compound & space group & method & result \\
\hline
KCaTmBr6 & P-31c, No. 163 & r²SCAN+rVV10 & electron DOS mass m_de 5.6 m_e; CB effective density of states at room temperature 3.3e+20 cm^-3; energy offset of the second conduction band from the first 0.00 eV; effective hole mass 3.5 m_e; hole DOS mass m_dh 9.0 m_e; hole effective density of states (Nv) at room temperature 6.8e+20 cm^-3 \\
C3H9AlCl3P & P2_1/m, No. 11 & r²SCAN+rVV10 & electron DOS mass m_de 3.2 m_e; CB effective density of states at room temperature 1.4e+20 cm^-3; energy offset of the second conduction band from the first 0.00 eV; effective hole mass 2.2 m_e; hole DOS mass m_dh 7.1 m_e; hole effective density of states (Nv) at room temperature 4.8e+20 cm^-3 \\
KBrF4 & I4/mcm, No. 140 & DFT-r2SCAN & electron DOS mass m_de 1.4 m_e; CB effective density of states at room temperature 4.1e+19 cm^-3; energy offset of the second conduction band from the first 0.35 eV; hole DOS mass m_dh 48 m_e; hole effective density of states (Nv) at room temperature 8.4e+21 cm^-3; energy separation ΔE to the next valence band 0.00 eV \\
RaMnF4 & Cmc21 & r²SCAN+U & electron DOS mass m_de 0.47 m_e; CB effective density of states at room temperature 8.1e+18 cm^-3; E(next same-spin CB) − E(lowest CB) 1.52 eV; hole DOS mass m_dh 24 m_e; hole effective density of states (Nv) at room temperature 3e+21 cm^-3; splitting between the top valence band and the next same-spin band 0.00 eV \\
C11H9F2N5OS & P-1 & r²SCAN+rVV10 & electron DOS mass m_de 7.6 m_e; CB effective density of states at room temperature 5.3e+20 cm^-3; energy offset of the second conduction band from the first 0.01 eV; effective hole mass 20 m_e; hole DOS mass m_dh 14 m_e; hole effective density of states (Nv) at room temperature 1.3e+21 cm^-3 \\
LaIrO3 & Pnma, No. 62 & DFT-r2SCAN & electron DOS mass m_de 5.2 m_e; CB effective density of states at room temperature 3e+20 cm^-3; energy offset of the second conduction band from the first 0.00 eV; effective hole mass 1.5 m_e; hole DOS mass m_dh 1.5 m_e; hole effective density of states (Nv) at room temperature 4.6e+19 cm^-3 \\
SrSn2Te3 & P-3m1, No. 164 & r²SCAN+rVV10 & electron DOS mass m_de 0.28 m_e; CB effective density of states at room temperature 3.8e+18 cm^-3; energy offset of the second conduction band from the first 0.24 eV; effective hole mass 0.20 m_e; hole DOS mass m_dh 0.21 m_e; hole effective density of states (Nv) at room temperature 2.4e+18 cm^-3 \\
LiSrSmS3 & C2/m, No. 12 & DFT-r2SCAN & electron DOS mass m_de 0.48 m_e; CB effective density of states at room temperature 8.4e+18 cm^-3; energy offset of the second conduction band from the first 0.79 eV; effective hole mass 1.5 m_e; hole DOS mass m_dh 3.1 m_e; hole effective density of states (Nv) at room temperature 1.4e+20 cm^-3 \\
Sc3GaO6 & Cmc2_1, No. 36 & DFT-r2SCAN & electron DOS mass m_de 11 m_e; CB effective density of states at room temperature 9.5e+20 cm^-3; energy offset of the second conduction band from the first 0.00 eV; effective hole mass 1.5 m_e; hole DOS mass m_dh 2.0 m_e; hole effective density of states (Nv) at room temperature 7.3e+19 cm^-3 \\
orthorhombic Sb2Se3 & Pnma & r²SCAN+rVV10 & electron DOS mass m_de 0.18 m_e; CB effective density of states at room temperature 1.9e+18 cm^-3; energy offset of the second conduction band from the first 0.40 eV; effective hole mass 0.74 m_e; hole DOS mass m_dh 0.83 m_e; hole effective density of states (Nv) at room temperature 1.9e+19 cm^-3 \\
ZrTiI6 & C2/m & r²SCAN+U+rVV10 & electron DOS mass m_de 2.7 m_e; CB effective density of states at room temperature 1.1e+20 cm^-3; E(next same-spin CB) − E(lowest CB) 0.24 eV; effective hole mass 8.6 m_e; hole DOS mass m_dh 5.6 m_e; hole effective density of states (Nv) at room temperature 3.3e+20 cm^-3 \\
CsTl3In2Cl6 & C2/m, No. 12 & r²SCAN+rVV10 & electron DOS mass m_de 0.99 m_e; CB effective density of states at room temperature 2.5e+19 cm^-3; energy offset of the second conduction band from the first 0.46 eV; effective hole mass 1.2 m_e; hole DOS mass m_dh 2.6 m_e; hole effective density of states (Nv) at room temperature 1.1e+20 cm^-3 \\
Na3CeBr6 & R3, No. 146 & r²SCAN+U & electron DOS mass m_de 35 m_e; CB effective density of states at room temperature 5.1e+21 cm^-3; E(next same-spin CB) − E(lowest CB) 0.00 eV; energy offset to the CBM of the other spin channel 0.85 eV; hole DOS mass m_dh 24 m_e; hole effective density of states (Nv) at room temperature 3e+21 cm^-3 \\
Cs2Ce2O5 & C2/m, No. 12 & DFT-r2SCAN & electron DOS mass m_de 23 m_e; CB effective density of states at room temperature 2.7e+21 cm^-3; energy offset of the second conduction band from the first 0.01 eV; effective hole mass 3.8 m_e; hole DOS mass m_dh 3.9 m_e; hole effective density of states (Nv) at room temperature 1.9e+20 cm^-3 \\
Hf2O(PO4)2 & Cmce, No. 64 & DFT-r2SCAN & electron DOS mass m_de 6.2 m_e; CB effective density of states at room temperature 3.8e+20 cm^-3; energy offset of the second conduction band from the first 0.00 eV; effective hole mass 3.3 m_e; hole DOS mass m_dh 5.4 m_e; hole effective density of states (Nv) at room temperature 3.2e+20 cm^-3 \\
Na7O2I3 & I4/mmm, No. 139 & DFT-r2SCAN & electron DOS mass m_de 0.30 m_e; CB effective density of states at room temperature 4.1e+18 cm^-3; energy offset of the second conduction band from the first 1.05 eV; effective hole mass 6.6 m_e; hole DOS mass m_dh 7.9 m_e; hole effective density of states (Nv) at room temperature 5.5e+20 cm^-3 \\
HgInZrI6 & P312, No. 149 & r²SCAN+rVV10 & electron DOS mass m_de 3.5 m_e; CB effective density of states at room temperature 1.7e+20 cm^-3; E(next same-spin CB) − E(lowest CB) 0.58 eV; effective hole mass 5.9 m_e; hole DOS mass m_dh 10 m_e; hole effective density of states (Nv) at room temperature 8.2e+20 cm^-3 \\
Sr3Th2ZrP6 & C2/m, No. 12 & r²SCAN+rVV10 & electron DOS mass m_de 0.61 m_e; CB effective density of states at room temperature 1.2e+19 cm^-3; energy offset of the second conduction band from the first 0.64 eV; effective hole mass 0.47 m_e; hole DOS mass m_dh 0.76 m_e; hole effective density of states (Nv) at room temperature 1.6e+19 cm^-3 \\
C19H12BrN3O2 & P-1 & r²SCAN+rVV10 & electron DOS mass m_de 13 m_e; CB effective density of states at room temperature 1.2e+21 cm^-3; energy offset of the second conduction band from the first 0.06 eV; effective hole mass 4.5 m_e; hole DOS mass m_dh 6.2 m_e; hole effective density of states (Nv) at room temperature 3.9e+20 cm^-3 \\
InGeS3 & P-31m, No. 162 & r²SCAN+rVV10 & electron DOS mass m_de 0.21 m_e; CB effective density of states at room temperature 2.4e+18 cm^-3; energy offset of the second conduction band from the first 0.78 eV; effective hole mass 1.2 m_e; hole DOS mass m_dh 4.3 m_e; hole effective density of states (Nv) at room temperature 2.2e+20 cm^-3 \\
C6H24I2N4O2 & P2_1/c, No. 14 & r²SCAN+rVV10 & electron DOS mass m_de 1.3 m_e; CB effective density of states at room temperature 3.6e+19 cm^-3; energy offset of the second conduction band from the first 0.04 eV; effective hole mass 2.1 m_e; hole DOS mass m_dh 5.9 m_e; hole effective density of states (Nv) at room temperature 3.6e+20 cm^-3 \\
LiVO2 & C2/m, No. 12 & r²SCAN+U & electron DOS mass m_de 3.0 m_e; CB effective density of states at room temperature 1.3e+20 cm^-3; E(next same-spin CB) − E(lowest CB) 1.04 eV; effective hole mass 2.8 m_e; hole DOS mass m_dh 3.6 m_e; hole effective density of states (Nv) at room temperature 1.7e+20 cm^-3 \\
SrCu2O3 & Cmmm & DFT-r2SCAN & electron DOS mass m_de 12 m_e; CB effective density of states at room temperature 1e+21 cm^-3; E(next same-spin CB) − E(lowest CB) 0.00 eV; effective hole mass 1.3 m_e; hole DOS mass m_dh 7.4 m_e; hole effective density of states (Nv) at room temperature 5.1e+20 cm^-3 \\
Ba2CdSbP & P2_1/m, No. 11 & r²SCAN+rVV10 & electron DOS mass m_de 1.7 m_e; CB effective density of states at room temperature 5.8e+19 cm^-3; energy offset of the second conduction band from the first 0.00 eV; effective hole mass 0.25 m_e; hole DOS mass m_dh 0.43 m_e; hole effective density of states (Nv) at room temperature 7.1e+18 cm^-3 \\
CsBeUN3 & P2_1/m, No. 11 & DFT-r2SCAN & electron DOS mass m_de 4.8 m_e; CB effective density of states at room temperature 2.6e+20 cm^-3; energy offset of the second conduction band from the first 0.18 eV; effective hole mass 1.7 m_e; hole DOS mass m_dh 3.0 m_e; hole effective density of states (Nv) at room temperature 1.3e+20 cm^-3 \\
KZnMnCl5 & C2/c, No. 15 & r²SCAN+U+rVV10 & electron DOS mass m_de 0.52 m_e; CB effective density of states at room temperature 9.5e+18 cm^-3; E(next same-spin CB) − E(lowest CB) 0.34 eV; effective hole mass 7.1 m_e; hole DOS mass m_dh 8.3 m_e; hole effective density of states (Nv) at room temperature 6e+20 cm^-3 \\
FrMnCmSe3 & Cmcm, No. 63 & r²SCAN+rVV10 & electron DOS mass m_de 3.8 m_e; CB effective density of states at room temperature 1.8e+20 cm^-3; E(next same-spin CB) − E(lowest CB) 0.04 eV; effective hole mass 3.5 m_e; hole DOS mass m_dh 5.6 m_e; hole effective density of states (Nv) at room temperature 3.4e+20 cm^-3 \\
CsNiSbCl6 & P312 & r²SCAN+U+rVV10 & electron DOS mass m_de 13 m_e; CB effective density of states at room temperature 1.1e+21 cm^-3; E(next same-spin CB) − E(lowest CB) 0.02 eV; energy offset to the CBM of the other spin channel 1.01 eV; effective hole mass 20 m_e; hole DOS mass m_dh 14 m_e \\
La5Re2O12 & C2/m, No. 12 & DFT-r2SCAN & electron DOS mass m_de 5.5 m_e; CB effective density of states at room temperature 3.2e+20 cm^-3; E(next same-spin CB) − E(lowest CB) 0.54 eV; effective hole mass 6.0 m_e; hole DOS mass m_dh 6.9 m_e; hole effective density of states (Nv) at room temperature 4.5e+20 cm^-3 \\
C16H28N2O16S2 & P-1, No. 2 & r²SCAN+rVV10 & electron DOS mass m_de 7.9 m_e; CB effective density of states at room temperature 5.6e+20 cm^-3; energy offset of the second conduction band from the first 0.40 eV; effective hole mass 20 m_e; hole DOS mass m_dh 10 m_e; hole effective density of states (Nv) at room temperature 8.4e+20 cm^-3 \\
C12H8O3S & P-1, No. 2 & r²SCAN+rVV10 & electron DOS mass m_de 3.2 m_e; CB effective density of states at room temperature 1.4e+20 cm^-3; energy offset of the second conduction band from the first 0.39 eV; effective hole mass 8.4 m_e; hole DOS mass m_dh 8.9 m_e; hole effective density of states (Nv) at room temperature 6.6e+20 cm^-3 \\
BaAlF5 & C2/c & DFT-r2SCAN & electron DOS mass m_de 0.91 m_e; CB effective density of states at room temperature 2.2e+19 cm^-3; energy offset of the second conduction band from the first 0.77 eV; effective hole mass 8.5 m_e; hole DOS mass m_dh 11 m_e; hole effective density of states (Nv) at room temperature 9e+20 cm^-3 \\